DFT results

compound & space group & system & functional & remark & result \\
\hline
ordered Hf$_{0.5}$Zr$_{0.5}$O$_{2}$ & Pc & Hf vacancy, polar orthorhombic phase, Hf and Zr in alternate (001) planes, charge -1, spin 1/2, about C1 symmetry, nucleus: Zr with 7 O at 2.04 to 2.29 Å, 5.12 Å from the atom with the most spin & PBEsol on HSE06 geometries & the state is in doubt & Voronoi spin population of the atom 0.000 electrons \\
Si(100)-(2×1), with one H on each dimer atom, after adsorbing 5.1 HF per nm² & - & removal of one surface atom as SiF4(g), 1.18 nm² cell & rev-vdW-DF2//r2SCAN+rVV10 & not checked against measurements; a rebuilt layer, which a real surface needn't reach; an upper bound & E$_{removal}$ (easiest site found, any ligands from the surface) 1.00 eV \\
cubic aluminum arsenide & - & P-for-Al substitution, charge state +2, free-carrier scattering neglected & HSE06 (partly with r2SCAN force constants) + T-matrix and Boltzmann transport & the same calculation in r2SCAN missed its lab check on dopants that give free carriers; the defect's scattering is probably a little low & lattice contribution to the thermal conductivity at room temperature with 1 × 10¹⁷ defects per cm³ 100 W/(m·K); 300 K lattice thermal conductivity at a defect density of 1E18 cm-3 99.0 W/(m·K); lattice thermal conductivity at room temperature for a defect concentration of 1 × 10¹⁹ cm⁻³ 91.0 W/(m·K); κ$_{L}$ at room temperature with 1 × 10²⁰ defects/cm³ 59.4 W/(m·K); lattice thermal conductivity (LTC) with 1 × 10^21 defects/cm^3 at room temperature 26.2 W/(m·K) \\
aqueous cleavage of the Si-O bond of Si(CH2Cl)(OH)2-OSiH3 (a cluster model of a low-k film or a silane's monolayer) by acid hydrolysis with H3O⁺ & - & 1 M etchant, 3 more waters treated explicitly, associative channel & r2SCAN-D4/SMD//B3LYP-D4 & this method missed its lab check; the change with temperature is unreliable; probably too high, as the hydronium must stay beside the bond & log10 of the Eyring rate constant per bond (s⁻¹) at 80 °C and 1 M etchant -1.9; log10 of the Eyring rate constant per bond (s⁻¹) at 160 °C and 1 M etchant -1.2 \\
amorphous HfO2 with 6.7 OH per nm² & - & C atom (in CHO2; bonded to H and 2 O) of reacted HCOOH (split into CHO2 (on Hf) and H (on O)), coverage 0.84 per nm² & r2SCAN+rVV10 & one small patch, and a learned potential made the glass; other products may be lower & bond length d(C-H) 1.10 Å; distance from C to its nearest bonded O neighbour 1.25 Å; largest bond length d(C–O) 1.26 Å; height h above the top non-H atom of the adsorbate-free slab -0.7 Å \\
ZnInGaO4 & R3m & Nb on Zn's site, ordered model, charge +3 & HSE06 (partly with r2SCAN force constants) + T-matrix & not checked against measurements; the defect's scattering is probably a little low; a weak resonance can come from the cell's size; the real, disordered material conducts heat much less well & resonance frequency for phonon scattering 1.9 THz \\
Σ3 (111)[1-10] symmetric tilt grain boundary in fcc Cu & - & elongated normal to the grain boundary at 0 K with transverse dimensions constrained, 12-site bicrystal of least width 2.5 Å, boundaries separated by 12 Å, 450 eV plane-wave cutoff, strain based on the clean bicrystal's length, positive values tensile & RPBE & - & normal stress σ at a strain of 0% -1.0 GPa; normal stress σ at a strain of 3% 5.3 GPa; normal stress σ at a strain of 6% 9.9 GPa; normal stress σ at a strain of 9% 13.1 GPa; normal stress σ at a strain of 12% 15.6 GPa; normal stress σ at a strain of 15% 17.4 GPa \\
unimolecular decomposition of SnOBr(g) to SnO(g) and Br(g) & - & - & B2GP-PLYP-D3(BJ)//ωB97X-D3(BJ) & not checked against measurements & bond dissociation energy (BDE) at 0 K 1.14 eV \\
Ni_5 on α-cristobalite SiO$_{2}$(101) with 4.9 F/nm² & - & lowest-energy structure found, unreacted with the surface & r2SCAN+rVV10 & this method missed its lab check; an atom lies within the surface; includes the cost of raising sunken adatoms to the surface & island binding energy per atom with respect to well-separated adatoms (> 0 if bound) 1.66 eV; energy cost of splitting off one atom as an isolated adatom 2.49 eV \\
fluorinated α-Al2O3(0001), with 15.3 F per nm² & - & reaction Al* + 3 F* + H2(g) → Al vacancy + AlHF2(g) + HF(g) at a top Al atom (originally bonded to 3 O and 3 F), 1.37 nm² cell & rev-vdW-DF2//r2SCAN+rVV10 & r2SCAN+rVV10 missed its lab check on which materials etch & overall reaction energy per atom removed 5.52 eV \\
solid Si2Br6 & - & molecular crystal, space group C2/m, 1 formula unit per primitive cell & rev-vdW-DF2 & - & D$_{calc}$ 3.319 g/cm3; unique-axis length 11.425 Å; lowest optic mode frequency at the Brillouin-zone centre 21 cm-1 \\
amorphous In-Ga-O with In:Ga = 3:1 & - & O atom (bonded to 4 In; to 3 In without the defect; 3.98 Å from the defect) at an O vacancy (charge +2; the missing O was bonded to 4 In; nearest metals In at 2.0 Å, In at 2.2 Å, In at 2.3 Å, In at 3.0 Å and Ga at 3.2 Å) & LAK on r2SCAN geometries & such values missed their lab check; a learned potential made the glass & ¹⁷O quadrupolar coupling constant C_Q 3.43 MHz \\
HfO$_{2}$ in the tetragonal P42/nmc structure with Sr replacing 3.12% of the cations, charge-balanced by vacancies on 1.56% of the O sites & - & epitaxial constraint: polar phase (111), biaxial strain +3%, orientation of lowest energy for this phase, 1 SQS, Hf$_{31}$SrO$_{63}$ & r2SCAN+rVV10 & the tetragonal cell is distorted, and is tetragonal only on average & average dynamical charge of Sr, Born (transverse) 2.61 e; average dynamical charge of Hf, Born (transverse) 5.16 e; average dynamical charge of O, Born (transverse) -2.58 e \\
pristine (010) facet of Pnma NiSi (smallest lattice constant b) & - & surface Ni atom (bonded to 4 Si, and to C of the adsorbate; level with the adsorbate-free surface's top heavy atom) beside reacted acetic acid (split into C2H3O (on Ni and Si) and OH (on Si)), surface concentration Γ = 0.89 nm⁻² & r2SCAN on r2SCAN+rVV10 geometries & the thin slab distorts; the surface is metastable, as it has a lower form; other products may be lower & ground-state Bader charge of Ni -0.43 e; Bader charge of Ni with the core hole (hole charge included) -0.06 e \\
Ca-doped monoclinic Hf$_{0.5}$Zr$_{0.5}$O$_{2}$ (P21/c) with Ca on 3.12% of cation sites and charge-compensating vacancies on 1.56% of O sites & - & epitaxial constraint: polar phase (111), biaxial strain 0%, orientation of lowest energy for this phase, 1 SQS, Zr$_{16}$Hf$_{15}$CaO$_{63}$ & r2SCAN+rVV10 & the monoclinic phase is strongly distorted & effective coordination number of Ca 5.8; mean interatomic distance from Ca to its bonded neighbors 2.296 Å; effective coordination number of Hf 6.2; mean interatomic distance from Hf to its bonded neighbors 2.111 Å; effective coordination number of Zr 6.2; mean interatomic distance from Zr to its bonded neighbors 2.129 Å \\
polar orthorhombic (Pca21) HfO2 with Sn on 3.12% of the cation sites & - & stress-free, one quasi-random Hf31SnO64 cell & r2SCAN+rVV10 & - & average dynamical charge of Sn, Born (transverse) 4.56 e; average dynamical charge of Hf, Born (transverse) 5.20 e; average dynamical charge of O, Born (transverse) -2.59 e \\
beta-Ga2O3 & C2/m & Cr on Ga's site, charge +2, spin 1/2, on the Ga site with 4 O at a mean 1.84 Å, about Cs symmetry, nucleus: Ga with 4 O at 1.82 to 1.92 Å, 3.06 Å from the atom with the most spin, mean of 2 alike & DD-PBE0 on HSE06 geometries & - & ⁶⁹Ga quadrupolar coupling constant C$_{Q}$ 36.5 MHz; Voronoi spin population of the atom 0.005 electrons \\
tungstenite (tungsten disulfide) & P6$_{3}$/mmc & Ag-for-W substitution & DD-RSH-CAM & less sure for a partly filled d or f shell & acceptor level (0/−1) above E$_{v}$ 0.48 eV; acceptor level (0/−1) below E$_{c}$ 1.14 eV \\
the second transition state in the aqueous oxidation of the Ge-Ge bond of Ge(GeH3)(OH)2-GeH3 (a cluster model of germanium) by peracetic acid with HF & - & 3 further explicit waters, etchant at 1 mol/L, its parts already together, multistep oxidation; at this point: 2 Ge-O bonds form, Ge-Ge breaks and O-O breaks & ωB97M-V/SMD//B3LYP-D4 & probably too high, as this functional overestimates saddles with a long O-O bond & Ge-Ge WBO (bond to leaving group) 0.66; intrinsic atomic orbital (IAO) charge on the Ge center 0.98 e; q$_{IAO}$(leaving Ge) 0.36 e; WBI of the forming Ge–O bond 0.07 \\
the gas-phase reaction ZrCl3(NHtBu) → ZrCl3(NH2) + Me2C=CH2 & - & - & ωB97M(2)//PBE0-D3(BJ) & not checked against measurements & ΔH‡_298K for a single step 259.9 kJ mol⁻¹ \\
loss of NH$_{2}$ from gas-phase YBr$_{2}$(NH$_{2}$)⁺ to form YBr$_{2}$⁺ & - & - & ωB97M-V//ωB97X-D3(BJ) & not checked against measurements & E$_{diss}$ at 0 K 1.84 eV \\
Si$_{2}$H$_{6}$(a) → 2 SiH$_{3}$(a) over W(110) & - & - & optB88-vdW//rev-vdW-DF2 & the same calculation in rev-vdW-DF2 missed its lab check; an adsorbate has partly split; it probably has a faster way to split & activation energy from the adsorbed reactant 0.52 eV \\
amorphous SiOₓ with x = 1.5 (modelled as Si44O66) & - & reaction Si-Si + HF → Si-F + H-Si of one molecule with one Si-Si bond, at one 2.33 Å bond picked for a low transition state, with the attacked Si bonded to 2 O and 2 Si, and the leaving Si to 2 O and 2 Si at angles of 101°, 111° and 122° to the bond, at the transition state & r2SCAN+rVV10 & the glass is a bond-switching model; the highest of 2 saddles & q$_{Bader}$(attacked Si) 1.91 e; q$_{Bader}$(leaving Si) 1.99 e; Bader charge of the fluorine from the molecule -0.76 e; net Bader charge on the transferring H -0.48 e \\
polar orthorhombic (Pca21) ZrO2 with Sc on 6.25% of the cation sites and Nb on 6.25% of the cation sites & - & stress-free, one quasi-random Zr28Sc2Nb2O64 cell, single domain, axis 1 the long one and 3 along the polarization as counted from fluorite & DFT-PBEsol & not checked against measurements & stiffness coefficient C44 80 GPa; stiffness coefficient C55 82 GPa; stiffness coefficient C66 118 GPa \\
w-AlN with 6.25% O on the anion sublattice and 2.08% compensating vacancies on the cation sublattice & - & (0001) film at -2% biaxial strain, Al47N45O3 cell, single domain & DFT-PBEsol & the same calculation in r2SCAN+rVV10 missed its lab check & d33,f (clamped film, out-of-plane) 3.07 pm/V \\
(2×1) Si$_{0.5}$Ge$_{0.5}$(100) with one fluorine atom chemisorbed on each atom of the surface dimers & - & etch step (*Ge)2(*GeF)SiF + HF(g) → (*Ge)(*GeF)SiF2 + *GeH (HF breaking the Si-Ge back bond), reacting Si: initial d(Si-F) = 1.59 Å, d(Si-Ge) = 2.38, 2.38, 2.46 Å, 2.38 Å bond broken, 1.22 nm² supercell & RPBE//r2SCAN+rVV10 & r2SCAN+rVV10 missed its lab check on barriers; one random arrangement of the alloy & barrier height ΔE‡ above the adsorbed pre-reaction complex 1.51 eV; ΔE$_{TS}$ vs. isolated reactants 1.39 eV; reverse barrier 1.68 eV \\
coherent epitaxial Au film on Pd(110) & - & - & r2SCAN+rVV10 & - & ε$_{∥}$ vs. own fcc (110) (+ tensile, − compressive) -5.1 % \\
atomic hydrogen adsorbed on molybdenum (110) with oxygen preadsorbed at 9.1 atoms/nm² & - & simulation cell of 1.75 nm² in the surface plane & rev-vdW-DF2 & - & net charge of the adsorbed species by Bader analysis -0.40 e; adsorption-induced work function change 0.04 eV; ω$_{max}$ of the adsorbate (harmonic) 1328 cm-1 \\
gaseous Si(iBu)F3 & - & name: trifluoro(isobutyl)silane & ωB97M-V without VV10//ωB97X-D3(BJ) & - & dipole moment 2.66 D \\
gas-phase cleavage of the parent ion HN$_{3}$⁺ into the fragment ion N$_{2}$H⁺ and atomic N & - & parent molecule: hydrazoic acid & ωB97M-V//ωB97X-D3(BJ) & not checked against measurements & E$_{diss}$ at 0 K 2.04 eV \\
β-Si3N4(0001) with 6.0 NH2 and 6.0 NH per nm² & - & reaction N-SiH3* + NH2 → N-SiH2* + NH3 (hydrogen abstraction by a radical; following N-H* + SiH3(NiPr2) → N-SiH3* + HNiPr2; the grafted Si is bonded to one NH of the surface), 1.50 nm² cell & HSE06-D3(BJ)//r2SCAN+rVV10 with a CCSD(T) cluster correction & not checked against measurements; no other adsorption site was searched & reactant adsorption energy (negative if bound) -0.08 eV \\
Ru monomer on Ir(111) & - & - & DFT-PBEsol & the same calculation in r2SCAN+rVV10 missed its lab check on metal adatoms; functionals disagree on its spin & energy of adsorption from the free atom (negative for stable adsorption) -5.672 eV \\